{"formula": "Ba3BiO", "sg": "Pm-3m", "xc": "r2SCAN", "calculated density [g/cm3]": 6.54, "E_compound − E_competing phases [meV atom⁻¹]": 52, "cohesive energy (E_coh) [eV per atom]": 3.95, "density of states at the Fermi energy [per eV per atom]": 0.55}
{"formula": "SrBe3O4", "sg": "P-62c", "xc": "Boltzmann equation in r2SCAN", "off-diagonal share of the lattice thermal conductivity at 300 K from r2SCAN Boltzmann transport [%]": 5.13, "r2SCAN anisotropy ratio (max/min) of the lattice thermal conductivity κL at 300 K": 1.05, "smallest principal value of the lattice thermal conductivity tensor at 300 K calculated with the r²SCAN functional [W/(m·K)]": 9.04, "mean relative phonon linewidth at 300 K (r2SCAN) [%]": 1.8, "average lattice thermal conductivity at 300 K from the Boltzmann transport equation with r2SCAN [W/(m·K)]": 9.31}
{"formula": "Cd3In2Se6", "sg": "R3", "xc": "r2SCAN+rVV10", "modulus of rigidity [GPa]": 14, "tensile modulus [GPa]": 37}
{"formula": "CaCu2O2", "sg": "Pnma", "case": "(010) surface", "xc": "r2SCAN", "IP [eV]": 4.0}
{"formula": "BaYCuS3", "sg": "Cmcm", "case": "(130) surface", "xc": "r2SCAN+rVV10", "IP [eV]": 4.0}
{"formula": "K2MnF6", "sg": "Fm-3m", "xc": "r2SCAN", "max. atomic moment [Bohr magnetons]": 2.43, "saturation magnetisation μ_0M_s [T]": 0.00, "magnetic energy difference ΔE = E_other − EFM (lowest-energy other order) [meV per magnetic atom]": -1}
{"formula": "ZrTa2C2", "sg": "R-3m", "xc": "r2SCAN", "formation energy per atom [eV per atom]": -0.8}
{"formula": "Mg2HgZn2Se5", "sg": "C2", "xc": "r2SCAN+rVV10", "total magnetic moment per atom [Bohr magnetons per atom]": 0.0}
{"formula": "LiNbB4", "sg": "P6/mmm", "xc": "r2SCAN", "formation energy per atom [eV per atom]": -0.5}
{"formula": "Mn2FeO5", "sg": "P21/m", "xc": "r2SCAN+U", "max. atomic moment [Bohr magnetons]": 3.89, "saturation magnetisation μ_0M_s [T]": 0.00, "magnetic energy difference ΔE = E_other − EFM (lowest-energy other order) [meV per magnetic atom]": -55}
{"formula": "Mg2InN", "sg": "Cmcm", "xc": "r2SCAN", "calculated density [g/cm3]": 4.39, "E_compound − E_competing phases [meV atom⁻¹]": 61, "cohesive energy (E_coh) [eV per atom]": 3.21, "density of states at the Fermi energy [per eV per atom]": 0.11}
{"formula": "ScInS3", "sg": "Fddd", "xc": "HSE06", "calculated electronic band gap [eV]": 2.4}
{"formula": "Pt2In3", "sg": "P-3m1", "case": "(0001) surface", "xc": "r2SCAN+rVV10", "work function [eV]": 4.2}
{"formula": "BaBiO2(NO3)", "sg": "Cm", "xc": "r2SCANh", "remark": "without LO-TO splitting", "top zone-centre optical mode [cm-1]": 1460}
{"formula": "CuHgSeI", "sg": "Pna2_1", "xc": "r2SCAN+rVV10", "modulus of rigidity [GPa]": 12, "tensile modulus [GPa]": 32}
{"formula": "Mg4Fe3GaO4(BO3)4", "sg": "Pm", "xc": "r2SCAN+U", "modulus of rigidity [GPa]": 77, "tensile modulus [GPa]": 199}